Calculated properties

Within transition-state theory on rev-vdW-DF2//r²SCAN+rVV10, the reaction [C11H19O2]* + Ru(EtCp)2 → EtCp* + [C11H19O2]Ru(EtCp)* (Ru(EtCp)2 = bis(ethylcyclopentadienyl)ruthenium) at a full inhibitor layer of 2,2,6,6-tetramethyl-3,5-heptanedione (enol) (bound by Hthd → C11H19O2* + ½ H2; 1.9 per nm²) on clean Ru(0001) (10 Pa gas pressure, 1.57 nm² cell) (remark: not checked against measurements; from a constrained structure, not a true saddle; with estimated vibrations) is found to have a log10 of the rate constant of the reaction from the adsorbed state in s⁻¹ (250 °C) of -48.4.

Within r²SCAN ΔSCF on r²SCAN+rVV10 geometries, a C atom (bonded to 3 H and N; one of 6 alike) of intact adsorbed ZrCp(NMe2)3 on clean Mo(110) (surface coverage 0.89 nm⁻²) (remark: not checked against measurements) is found to have a core-level C 1s binding-energy shift (relative to C bonded to 3 H and N in gaseous ZrCp(NMe2)3, after adding the adsorbate-free surface's work function) of -0.35 eV, an initial-state part of the C 1s shift (relative to C bonded to 3 H and N in gaseous ZrCp(NMe2)3, after adding the adsorbate-free surface's work function) of 2.21 eV and a final-state (screening) part of the C 1s shift (relative to C bonded to 3 H and N in gaseous ZrCp(NMe2)3, after adding the adsorbate-free surface's work function) of -2.56 eV.

Within RPBE//rev-vdW-DF2, the AlH₃Cl* + Cu* -> AlH₂Cl* + CuH* step on the Al-terminated θ-CuAl₂(001) slab (remark: the surface itself rearranges; the saddle has no imaginary mode on a rigid slab) is found to have an activation barrier from the separately adsorbed reactants of 0.08 eV.

An ordered monolayer of the phosphonic acid C10H6F17O3P (R-PO(OH)2 → RPO3H* + H*, R = 1H,1H,2H,2H-perfluorodecyl, H* on a surface anion) on clean α-Al₂O₃(0001) surface (molecules packed at 2.04 per nm², 2 to a cell) was studied in BEEF-vdW on rev-vdW-DF2 geometries (remark: this kind of calculation missed its lab check; such changes were mostly too negative; protons moved, so the layer isn't quite the equation's product; includes a rearrangement of the surface), where its change in work function on coating (the step in the vacuum level, with no band bending) equals 0.27 eV.